Within DFT (r2SCAN), MgHg3 (Pm-3m) is found to have a density of 11.68 g/cm³, an energy above competing phases of 50 meV/atom, a cohesive energy of 0.83 eV/atom and a states at Fermi level of 0.33 per eV per atom.
TiGeTe (P4/nmm) was studied in DFT (r2SCAN), where its density equals 6.32 g/cm³, its energy above competing phases equals 14 meV/atom, its cohesive energy equals 4.23 eV/atom and its states at Fermi level equals 0.30 per eV per atom.
Ag2HgSnSe4 (I-42m) was studied in r2SCAN+rVV10, where its density equals 6.37 g/cm³, its energy above competing phases equals 15 meV/atom, its cohesive energy equals 2.91 eV/atom and its states at Fermi level equals 0.00 per eV per atom. When Ag2HgSnSe4 (orthorhombic, Pmn21) is measured, the density is 6.523 g/cm³ (calculated from X-ray data).
Within HSE06, on the structure from r2SCAN+U+rVV10, Cu(BF4)F (Pnma) is found to have an electronic permittivity of 2.04.
KSe2 (Cmc21) was studied in r2SCAN+rVV10, where its calculated Kane energy of the transition across the least direct gap equals 0.07 eV.
BeAl2CSe2 (I-4m2) (temperature: 300) was studied in Boltzmann equation in r2SCAN, where its mean lattice thermal conductivity in r2SCAN at 300 K equals 49.7 W/(m K), its lattice thermal conductivity in its worst direction at 300 K by the Boltzmann equation in r2SCAN equals 32.33 W/(m K), its ratio of the best direction's lattice thermal conductivity to the worst's at 300 K by the Boltzmann equation in r2SCAN equals 1.81, its mean width of the phonons, as a share of their frequency, at 300 K by the Boltzmann equation in r2SCAN equals 0.36 % and its share of the lattice thermal conductivity that is tunnelling between modes at 300 K by the Boltzmann equation in r2SCAN equals 0.12 %.
Within DFT (r2SCAN), Cs2In3 (I4/mmm) is found to have a net magnetic moment of 0.00 μB/atom.
ordered GaTe0.25Se0.75 (P3m1) (carriers: holes) was studied in PBEsol, with HSE06's band energies, where its hole mobility from full matrix elements, along the best axis equals 210 cm²/(V s), its hole mobility in the basal plane equals 210 cm²/(V s), its hole mobility along c, where the crystal is tetragonal, trigonal or hexagonal equals 1 cm²/(V s), its weighted hole mobility, the mobility times the density-of-states mass to the power 3/2 equals 68 cm²/(V s), its momentum relaxation time of holes equals 24 fs and its size of the Seebeck coefficient with 10¹⁸ holes per cm³, by that model equals 370 μV/K.
SnO2 (Pbca) (temperature: 300) was studied in DFT (r2SCAN), where its lattice thermal conductivity in its best direction at 300 K by the Boltzmann equation in r2SCAN equals 20.16 W/(m K), its mean lattice thermal conductivity with one isotope of each element at 300 K by the Boltzmann equation in r2SCAN equals 19.94 W/(m K), its share of the heat-carrying phonons' scattering that is by four-phonon collisions at 300 K by the Boltzmann equation in r2SCAN equals 2.9 %, its free path beyond which half of the heat is carried at 300 K by the Boltzmann equation in r2SCAN equals 85.9 nm, its lattice thermal conductivity along a at 300 K by the Boltzmann equation in r2SCAN equals 18.00 W/(m K) and its lattice thermal conductivity along b at 300 K by the Boltzmann equation in r2SCAN equals 20.16 W/(m K). In the lab, SnO2 (rutile, P42/mnm) shows a thermal conductivity of 55 W/(m K) (in the basal plane).
Within r2SCAN+rVV10, Lu2O2Se (P-3m1) is found to have a volume of 16.0 Å³/atom.
Within r2SCAN+rVV10, MoO3-II (P21/m) is found to have a net magnetic moment of 0.00 μB/atom.
Zr2Ta3C4O (R-3m) was studied in linear response in r2SCAN, where its electron-phonon coupling λ equals 1.02.
Within DFT (r2SCAN), Zr7B2N6 (P-3m1) is found to have a width of the hyperbolic range of photon energy of 0.00 eV, a chroma C* of 26, a lightness L* of 84, a redness a* of 5, a yellowness b* of 26 and a least plasma energy over polarisations of 4.91 eV.
Within DFT (r2SCAN), ThPt2Sn (P63/mmc) is found to have a formation energy of -1.06 eV/atom.
Within strained cells' levels (r2SCAN, without spin-orbit coupling), Tl2SiTe2Se (P21/c) (temperature: 600, bands: hse06, carriers: electrons, doping: 19) is found to have an electrons' deformation potential of 1.1 eV.
CuGaTiO4 (C2/m) (no spin) was studied in r2SCAN+U, where its formation energy equals -2.23 eV/atom.
Cs2SnCl4 (I4/mmm) was studied in r2SCAN+rVV10, where its shear modulus equals 7 GPa and its Young's modulus equals 20 GPa.
Within the Bethe-Salpeter equation (on r2SCAN's bands, from G0W0's gap), SiO(SeO3) (C2/m) is found to have a calculated photon energy of the first bright exciton (counted from G0W0's gap) of 5.20 eV.
MgGa2GeN4 (Pmn21) (temperature: 300) was studied in DFT (r2SCAN), where its lattice thermal conductivity along c at 300 K by the Boltzmann equation in r2SCAN equals 98.43 W/(m K).
the NiCrO4 (011) surface (Cmcm) was studied in DFT (r2SCAN), where its ionization energy equals 7.35 eV.
Within r2SCAN+U, MnFe2O5 (C2/c) is found to have a largest atomic moment of 3.83 μB, a magnetisation of 0.00 T and a lead of parallel spins over the best other order of -120 meV per magnetic atom.
CsGaOCl2 (Pbcm) (temperature: 300) was studied in Boltzmann equation in the hybrid HSE06, where its mean lattice thermal conductivity in HSE06 at 300 K equals 0.60 W/(m K), its lattice thermal conductivity in its worst direction at 300 K by the Boltzmann equation in HSE06 equals 0.29 W/(m K), its ratio of the best direction's lattice thermal conductivity to the worst's at 300 K by the Boltzmann equation in HSE06 equals 4.17, its mean width of the phonons, as a share of their frequency, at 300 K by the Boltzmann equation in HSE06 equals 7.00 % and its share of the lattice thermal conductivity that is tunnelling between modes at 300 K by the Boltzmann equation in HSE06 equals 24.37 %.
PdSi3As4 (I-42m) was studied in DFT (r2SCAN), where its formation energy equals -0.05 eV/atom.
LiSi7B6 (Cmce) was studied in DFT (r2SCAN), where its formation energy equals -0.07 eV/atom.